formula & space group & system & theory & longest center-to-vertex distance in the Xe coordination polyhedron [angstrom] & perpendicular strain ε⊥ along the (100) normal [%] \\
\hline
XeC2O4F2 & C2/m, No. 12 & -4.5% biaxial strain in the (100) plane & rVV10 & 2.056 & 5.544 \\